Computed values

r2SCAN meta-GGA gives the vanadium iron silicide V4Fe2Si5 in Ibam (remark: without LO-TO splitting) a highest zone-center phonon of 557 cm-1.